Calculated properties

Cu₂SnWO₆ (space group R3̄) | GGA-PBEsol (remark: doubtful) | hole effective mass (harmonic mean over directions) 4.984 m_0
ScGe₂SbTe₅ (space group P3m1) | LDA (VWN) | hole effective mass (harmonic mean over directions) 0.135 m_0
sodium tetrathioarsenate (space group P4̄2₁c), constrained to the Na₃AsSe₄ lattice | GGA-PBEsol | hole effective mass (harmonic mean over directions) 1.234 m_0
SnSi₅C₆ (space group C2) | GGA-PBEsol | hole effective mass (harmonic mean over directions) 0.518 m_0
HfZrTi2O8 (space group P422), -1.5% uniaxial strain along [110] | GGA-PBEsol (remark: doubtful) | hole effective mass (harmonic mean over directions) 1.787 m_0
Ga₃AlP₄ (space group P3m1), under uniaxial strain of -1% in the [0001] direction | LDA | hole effective mass (harmonic mean over directions) 0.293 m_0 | E_strained − E_unstrained 1.108 meV atom⁻¹ | tension-positive uniaxial stress -1.765 GPa
RuP2 (space group Pnnm), on the lattice of FeP2 | r²SCAN | hole effective mass (harmonic mean over directions) 0.255 m_0 | GH 193.9 GPa | E_Hill 496.0 GPa | Hill-averaged Poisson ratio 0.279 | longitudinal sound speed in the polycrystalline material 9.377 km/s
CdZn3O4 (space group Amm2) | rSCAN | hole effective mass (harmonic mean over directions) 0.406 m_0
PbTi₂SiO₈ (space group P3m1) | r²SCAN (remark: doubtful) | hole effective mass (harmonic mean over directions) 2.657 m_0
InGaO₃ (space group R32), +1% (0001) biaxial strain, out-of-plane dimension fixed | GGA-PBEsol (remark: doubtful) | hole effective mass (harmonic mean over directions) 2.056 m_0
caesium calcium hydride (space group Pm3̄m), +2% (111) biaxial strain, out-of-plane dimension fixed | LDA | hole effective mass (harmonic mean over directions) 0.734 m_0 | E_strained − E_unstrained 3.026 meV atom⁻¹ | ⟨σ∥⟩ (tension positive) 1.303 GPa
Zn₄Se₃Te (space group Cm) | GGA-PBE | hole effective mass (harmonic mean over directions) 0.200 m_0
Zn₄SSe₂Te (space group Pmm2), under uniaxial strain of +2% in the [100] direction | GGA-PBEsol | hole effective mass (harmonic mean over directions) 0.234 m_0 | E_strained − E_unstrained 2.097 meV atom⁻¹ | tension-positive uniaxial stress 1.562 GPa
HfWO₅ (space group I4mm) | r²SCAN (remark: doubtful) | hole effective mass (harmonic mean over directions) 1.614 m_0
ScInGa₂O₆ (space group R3), +1.5% (0001) biaxial strain, out-of-plane dimension fixed | GGA-PBEsol (remark: doubtful) | hole effective mass (harmonic mean over directions) 2.028 m_0
BaHgS₂ (space group R3̄m) | GGA-PBE | hole effective mass (harmonic mean over directions) 0.836 m_0 | elastic stiffness constant C11 27.84 GPa | elastic stiffness constant C12 19.05 GPa | elastic stiffness constant C13 23.77 GPa | elastic stiffness constant C33 70.07 GPa
Sc₃GaN₄ (space group R3̄m), constrained to the Sc₃InN₄ lattice | GGA-PBEsol | hole effective mass (harmonic mean over directions) 0.618 m_0
La₂YAl₃O₉ (space group P3̄m1) | AM05 | hole effective mass (harmonic mean over directions) 0.838 m_0
Ag2CO3 (space group P21/m), -2.4% uniaxial strain along [010], other dimensions held | r²SCAN (remark: doubtful) | hole effective mass (harmonic mean over directions) 1.140 m_0
zinc-blende GaP (space group F-43m), -1.2% biaxial strain in the (001) plane | GLLB-SC | hole effective mass (harmonic mean over directions) 0.236 m_0; vs lab value: unstrained GaP (zincblende, F-43m): hole mass 0.5 m_e (300 K)
SrBrI, two-dimensional (2D) nanosheet | PW91 | hole effective mass (harmonic mean over directions) 0.823 m_0
Cs₃LuCl₃Br₃ (space group R3m) | GGA-PBEsol (remark: doubtful) | hole effective mass (harmonic mean over directions) 2.362 m_0
BaSrHfTiO₆ (space group F4̄3m) | SCAN (remark: doubtful) | hole effective mass (harmonic mean over directions) 1.230 m_0
LaTa₃O₉ (space group C2/m), under uniaxial strain of -1.6% in the [001] direction | GGA-PBEsol (remark: doubtful) | hole effective mass (harmonic mean over directions) 1.605 m_0
nickelous oxide (space group R3̄m) | GGA-PBE (remark: doubtful) | hole effective mass (harmonic mean over directions) 0.978 m_0; vs lab value: NiO (rocksalt, Fm-3m): hole mass 6 m_e
Y₂ScInN₄ (space group P2/m), -2.4% (001) biaxial strain, out-of-plane dimension fixed | LDA | hole effective mass (harmonic mean over directions) 0.410 m_0 | E_strained − E_unstrained 22.68 meV atom⁻¹ | ⟨σ∥⟩ (tension positive) -12.46 GPa
Cd2BVO6 (space group R3) | GGA-PBEsol (remark: doubtful) | hole effective mass (harmonic mean over directions) 2.662 m_0
tin monocarbide (space group F4̄3m), constrained to the TiC lattice | r²SCAN | hole effective mass (harmonic mean over directions) 0.293 m_0 | GH 91.41 GPa | E_Hill 249.6 GPa | elastic stiffness constant C11 373.6 GPa | elastic stiffness constant C12 277.2 GPa
Zn₂PI (space group P3m1) | PBE+D3(BJ) | hole effective mass (harmonic mean over directions) 0.242 m_0
Sn₂GeSeTe₂ (space group P3m1), [11̄00]–[0001] shear strain: +4.5% | GGA-PBE (remark: doubtful: the gap is so narrow that the bands may be inverted) | hole effective mass (harmonic mean over directions) 0.148 m_0
Mg₃Zn₅Te₈ (space group Pmm2), Pmm2 chemical order, 54% hetero-pairs | r²SCAN | hole effective mass (harmonic mean over directions) 0.307 m_0
SnGe₂Si₃N₈ (space group Pm), +3.6% (001) biaxial strain | GGA-PBEsol (remark: doubtful) | hole effective mass (harmonic mean over directions) 1.436 m_0 | E_strained − E_unstrained 23.13 meV atom⁻¹